Computed values

## GeSiO₄ (#13), neutral vacancy on the germanium sublattice, simulation box of 24 atoms
PBE+D3 results
net μ_spin per cell: 4 μB
maximum atom-resolved spin moment: 0.548 μB